glassy Ga₂O₃, Ga atom (neighbours O at 1.83, 1.83 and 1.85 Å; H at 1.60 Å; nearest metal Ga at 2.69 Å; 1.6 Å from the defect) at interstitial H (charge -1; as H on metal; nearest metals Ga at 1.6 Å, Ga at 2.0 Å, Ga at 3.1 Å, Ga at 3.6 Å and Ga at 3.6 Å)
functional: DFT (r2SCAN)
remark: not checked against measurements; a learned potential made the glass; usually not the lowest form at this charge; without the cell's charged background, about 0.2 eV higher per unit of positive charge; with the core hole its sign may differ
initial-state ΔBE(Ga 1s) vs. the Ga mean in the defect-free film: -0.39 eV
change in the atom's initial-state Ga 1s binding energy on introducing the defect: -0.26 eV